First-principles data

CrAsSe (001) in #198, 12.1 Å thick film
functional: r2SCAN
ionization energy: 5.16 eV

MgCd$_{2}$STe$_{2}$ in #156
functional: PET-MAD-S 1.6+D3(BJ) (machine-learned potential)
bulk modulus: 44 GPa

infinite-layer SrCuO2 in P4/mmm, Au substituting for Cu, 1 in 8
functional: mBEEF
remark: doubtful: it includes the strain energy of another functional's geometry
substitution energy: 1.12 eV

LaHfRh$_{2}$ (110) in #123, 6.9 Å thick film
functional: HSE06
work function: 3.25 eV

YBiO$_{2}$I$_{2}$ in #99, atomically thin sheet, 1 ML
functional: r2SCAN+D3(BJ)
cleavage energy: 0.28 J/m2

Ag$_{2}$HgGeS$_{4}$ in #82
functional: r2SCAN
remark: doubtful
hole mass (harmonic mean over directions): 0.845 m_e

BaTlSb in #186
functional: PBEsol
elastic constant C13: 24.56 GPa
elastic constant C33: 51.52 GPa
elastic constant C44: 23.19 GPa
Poisson's ratio (Hill average): 0.273
longitudinal speed of sound in a polycrystal: 2.757 km/s
transverse speed of sound in a polycrystal: 1.540 km/s

MnFe$_{5}$Co$_{2}$Ni$_{2}$ in #99, Ir substitutional on Co (IrCo) (next to 4 Co and 8 Fe), 10% Ir substitution
functional: PBEsol
remark: doubtful
density of states within about 0.4 eV of the Fermi level: 1.260 states/eV per atom
spin polarisation near the Fermi level: 8.11 %
net spin moment of the cell: 54.86 μB
largest spin moment on one atom: 2.322 μB